Calculated properties

Crystal; Space group; Case; Method; Total spin-up minus spin-down population of the B atoms [electrons]; Total spin-up minus spin-down population of the C atoms [electrons]; Total spin-up minus spin-down population of the N atoms [electrons]
h-boron nitride; P6_3/mmc, #194; vacancy-C pair (VB–CB), at the experimental lattice constants, -1 charge state, spin-1/2, near-Cs symmetry; DD-PBE0 on HSE06 geometries; 0.01; 0.00; 0.99